DFT results

DFT-r2SCAN gives MgCdBe2S4 (space group I-4) a magnetization M of 0.00 μB per atom. r2SCAN+rVV10 predicts that Cs4Hf5O12 (space group P-3m1) has a magnetization M of 0.00 μB per atom. DFT-r2SCAN predicts that La4Pt6O19 (space group I23) has a magnetization M of 0.07 μB per atom. r2SCAN+rVV10 predicts that GeSbTe2I (space group R-3m, no. 166) has a magnetization M of 0.00 μB per atom. r2SCAN+rVV10 gives Cu2CdGeTe2Se2 (space group C2, no. 5) a magnetization M of 0.00 μB per atom. DFT-r2SCAN predicts that Lu3Mg2GaGe2O12 (space group P1) has a magnetization M of 0.00 μB per atom. DFT-r2SCAN gives ordered Na1.5Li0.5WMo2Se4 (space group P-1, no. 2) a magnetization M of 0.00 μB per atom. DFT-r2SCAN predicts that Hf3Tl2C2 (space group C2/m, no. 12) has a magnetization M of 0.00 μB per atom. DFT-r2SCAN gives (NH4)2Cd4ClF9 (space group P21/m, no. 11) a magnetization M of 0.00 μB per atom. DFT-r2SCAN gives BaV2WO6 (space group Amm2, no. 38) a magnetization M of 0.00 μB per atom. r2SCAN+U+rVV10 predicts that Co4Cr5O19 (space group P-1, no. 2) has a magnetization M of 0.00 μB per atom. DFT-r2SCAN predicts that SrTa2O6 (space group P42/mnm) has a magnetization M of 0.00 μB per atom.